Hg6S3Se2Te in P3m1, on the lattice of Cd6S3Se2Te
functional: HSE03
calculated band gap: 0.0 eV

trigonal AlInNSb in P3m1
functional: MACE-MPA-0 (machine-learned potential)
lowest optical phonon at the zone centre (negative if imaginary): 69.13 cm⁻¹